Calculated properties

When an O atom (bonded to 1 In, 1 Ga and 1 Zn at 1.82 to 2.05 Å) (the higher in coupling of 2 such) in low-density non-crystalline InGaZnO$_{4}$ (mass density 5.24 g/cm³) (defect-free, quenched sample 5) is calculated with HSE06 on r2SCAN geometries (remark: such values missed their lab check; a learned potential made the glass), the quadrupole coupling C_Q of ¹⁷O is 5.71 MHz.